DFT results

According to DFT (PBE), monoclinic KLaO3Pd [C2/m] (ε_biax = +1.6% in the (010) plane, all other strains zero) has a mean distance to the nearest neighbour of 2.243 Å, a shortest distance from Pd to its first shell of neighbours of 2.022 Å and a longest distance from Pd to its first shell of neighbours of 2.109 Å. At the DFT (PBEsol) level, ε-zirconium dihydride [I4/mmm] (under 4 GPa pressure) shows a lattice constant a of 3.502 Å, a lattice constant c of 4.247 Å, a density of 5.945 g/cm³, a mean distance to the nearest neighbour of 2.048 Å, a shortest distance from Zr to its first shell of neighbours of 2.048 Å and a longest distance from Zr to its first shell of neighbours of 2.048 Å. Experiment gives ZrH2 (I4/mmm) at ambient pressure a density of 5.6 g/cm³ (298 K). Experiment gives ZrH2 (body-centred tetragonal, I4/mmm) at ambient pressure a = 3.527, c = 4.476 Å (X-ray diffraction). According to PBE0@PBE, trigonal Mg2SSe3Zn2 [P3m1] (-1% (0001) biaxial strain) has a calculated band gap of 3.66 eV. At the DFT (PBE) level, CoPtAl2 [P4/mmm] shows a density of 9.676 g/cm³, a mean distance to the nearest neighbour of 2.546 Å, a lattice constant a of 2.999 Å, a lattice constant c of 5.877 Å and a mean distance from the Pt site to its 8 nearest neighbours of 2.653 Å. According to rSCAN, GeTaCSn [Pmm2] has a density of states within about 0.2 eV of the Fermi level of 0.490 states/eV per atom and a mean Fermi velocity of 4.708 10⁵ m/s. At the rev-vdW-DF2 level, trigonal MoSTe3Ti [P3m1] (at the lattice parameters of WMoSTe3) shows a density of states within about 0.2 eV of the Fermi level of 0.555 states/eV per atom. At the MACE-MPA-0+D3(BJ) (machine-learned potential) level, antiperovskite AlNTi3 (-1.5% axial strain in the [110] direction) shows a lowest optical phonon at the zone centre (negative if imaginary) of 206.7 cm⁻¹. At the PET-OMat-S (machine-learned potential) level, hexagonal PdPt2 [P63/mmc] shows an energy of formation of 0.11 eV per atom. At the PBEsol+D3(BJ) level, monoclinic GeN4Si2 [Cc] (ε_biax = +2% in the (001) plane, all other strains zero) shows a mean electron mass of 0.40 electron masses. According to PET-OMAD-S+D3(BJ) (machine-learned potential), CuAu-I ordered As2GaIn [P-4m2] (remark: without LO-TO splitting) has a top optical phonon of 247 cm⁻¹. According to vdW-DF, orthorhombic Al2GaP2Sb [Imm2] has a bulk modulus of 61 GPa. According to DFT (PBEsol), rhombohedral ZnGeN2 (zinc germanium nitride) [R3m] has an elastic constant C44 of 70.54 GPa. At the DFT (PBEsol) level, monoclinic GeSiZr [C2/c] shows a shortest distance from Ge to its first shell of neighbours of 2.672 Å and a longest distance from Ge to its first shell of neighbours of 3.418 Å. According to AM05, α-CdSO4 [Pmn21] (remark: doubtful) has a hole mass (harmonic mean over directions) of 6.251 m_e. According to HSE06 hybrid DFT, zincblende indium antimonide [F-43m] (-1% axial strain in the [111] direction) (remark: doubtful: the gap is so narrow that the bands may be crossed or inverted) has a calculated smallest direct gap of 0.090 eV. When unstrained InSb (ZnS type, F-43m) is measured, the band gap is 0.17 eV (298 K). According to PET-MAD-S 1.6 (machine-learned potential), Re2MoO9 [P4/mmm] has a volume of 13.3 Å³ per atom. At the revPBE level, tetragonal C2GeMn6Pb [P4/mmm] (remark: doubtful: the average over energy may be far from the value at the Fermi level itself, and can even change the other way) shows a density of states within about 0.2 eV of the Fermi level of 0.935 states/eV per atom and a spin polarisation near the Fermi level of -26.35 %. According to DFT-LDA, cubic CdMgNi4O8 [F-43m] has an energy of formation of -1.35 eV per atom. According to GW (G0W0 from PBE), 1T-hafnium diselenide [P-3m1] (-0.5% axial strain in the [11-20] direction) has a calculated band gap of 0.89 eV. Measurements on unstrained HfSe2 (P-3m1) find a band gap of 1.13 eV. According to DFT (PBE), hexagonal AsCo3Mn3PSb [P-6] (under 5 GPa pressure) has a volume of 12.8 Å³ per atom. According to PW91, NiAs-type chromium antimonide (FM state) has a net moment of 1.38 μB per atom. According to EAM (force field), rhombohedral AlCu2Pt [R3m] has a lowest optical phonon at the zone centre (negative if imaginary) of 52.34 cm⁻¹. According to DFT (PBEsol), orthorhombic O4TiW [Pnc2] (-0.8% axial strain in the [100] direction) has a volume of 10.7 Å³ per atom. According to DFT (PBEsol), GeSiN2O [P21] (+2.4% biaxial strain in the (001) plane) has a volume of 13.4 Å³ per atom.